A surface Hf atom (bonded to 5 O and N, and to Br of the adsorbate; 1.2 Å below the adsorbate-free surface's top heavy atom) beside reacted HBr (split into Br (on Hf) and H (on O)) on aminated monoclinic HfO$_{2}$(001) with 3.8 × 10¹⁴ cm⁻² bridging NH$_{2}$ and 3.8 × 10¹⁴ cm⁻² bridging OH (surface coverage 0.95 nm⁻²) was studied in PBEsol ΔSCF on r2SCAN+rVV10 geometries (remark: its lab check passed, but had no case like this; the surface is metastable, as it has a lower form; other products may be lower; less sure for a transition metal in a compound), where its core-level Hf 4f7/2 binding-energy shift (relative to the substrate's own line) equals -0.19 eV.